Simulation summary

Ca3SiGe5 (R3), -2.4% biaxial strain in the (0001) plane | PBE | εzz (z normal to the (0001) plane) 2.069 %
HgPbO₃ (R32), -1% (0001) biaxial strain | r²SCAN | εzz (z normal to the (0001) plane) 1.274 %